According to r2SCAN (VASP, relaxed, k points: 4), the Ga-on-Si defect in atomic layer 5 (site 2, next to 4 Si atoms) of the Si/amorphous Ti0.50Si0.50 junction, sample 1 has an energy change on segregation from the bulk of -0.58 eV, an electron injection barrier shift of 0.795 eV and a V_doped − V_undoped of 0.842 Å^3.

At the HSE06 + spin-orbit coupling level, Si-site S at the junction of amorphous Ti0.50(Si,Ge)0.50 with Si0.5Ge0.5 (wide sample no. 3, plane 5, site no. 3, local environment: 1 Ge, 3 Si) shows an energy change on segregation from the bulk of -0.87 eV and an electron injection barrier shift of -0.673 eV.

According to HSE06 + spin-orbit coupling, phosphorus incorporated in the film on the silicon site surrounded by 6 titanium and 1 silicon atoms (site 13) in sample 8 of silicon contacted with amorphous Ti0.50Si0.50 has an energy change on segregation from the bulk of -1.48 eV and an electron injection barrier shift of -0.01 eV.

At the HSE06 + spin-orbit coupling level, B substituting for Ge in plane 4 (site 3, 2 Ge and 2 Si neighbors) at the a-Ti0.50(Si,Ge)0.50/Si0.5Ge0.5 interface, sample 1 shows an energy change on segregation from the bulk of -0.4 eV and an electron injection barrier shift of 0.950 eV.

At the r2SCAN (VASP, relaxed) level, sample 7 of the Ga-doped amorphous Ti0.50(Si,Ge)0.50 contact on Si0.5Ge0.5 (dopant replacing Si at film site 11, next to 7 Ti and 2 Si) shows an energy change on segregation from the bulk of -0.14 eV, an electron injection barrier shift of 0.031 eV and a V_doped − V_undoped of 1.99 Å^3.

At the HSE06 + spin-orbit coupling level, the As-on-Si defect in atomic layer 3 (site 1, next to 4 Si atoms) of the Si/amorphous Ti0.50Si0.50 junction, sample 17 shows an energy change on segregation from the bulk of -0.63 eV and an electron injection barrier shift of -0.471 eV.

At the HSE06 + spin-orbit coupling level, antimony incorporated in the film on the silicon site surrounded by 3 titanium and 2 silicon atoms (site 1) in sample 7 of silicon contacted with amorphous Ti0.50Si0.50 shows an energy change on segregation from the bulk of -1.44 eV and an electron injection barrier shift of -0.074 eV.

At the r2SCAN (our DFT code, on VASP's structure) level, a-Ti0.50(Si,Ge)0.50/Si0.5Ge0.5 contact sample 14 with interstitial As in the film (site 1, neighbors: 1 Ti, 3 Ge, 4 Si) shows an energy change on segregation from the bulk of 1.75 eV and an electron injection barrier shift of 0.014 eV.

At the HSE06 (our DFT code, unrelaxed) level, the B-on-Si defect in atomic layer 3 (site 2, next to 4 Si atoms) of the Si/amorphous Ti0.50Si0.50 junction, sample 22 shows an energy change on segregation from the bulk of -0.57 eV and an electron injection barrier shift of 0.820 eV.

At the HSE06 (VASP, unrelaxed) level, C for Si in the film (site 7, with 7 Ti and 2 Si as neighbours) at a contact of amorphous Ti0.62Si0.38 on Si, sample 1 shows an energy change on segregation from the bulk of -0.14 eV and an electron injection barrier shift of 0.016 eV.

At the HSE06 (VASP, unrelaxed) level, Sn for Ge in plane 1 (site 3, with 1 Ti, 2 Ge and 1 Si as neighbours) at a contact of amorphous Ti0.33(Si,Ge)0.67 on Si0.5Ge0.5, sample 2 shows an energy change on segregation from the bulk of -0.53 eV and an electron injection barrier shift of -0.002 eV.

At the r2SCAN (VASP, unrelaxed, k points: 4) level, P for Ge in plane 5 (site 3, with 2 Ge and 2 Si as neighbours) at a contact of amorphous Ti0.50(Si,Ge)0.50 on Si0.5Ge0.5, sample 22 shows an energy change on segregation from the bulk of -0.31 eV and an electron injection barrier shift of -0.770 eV.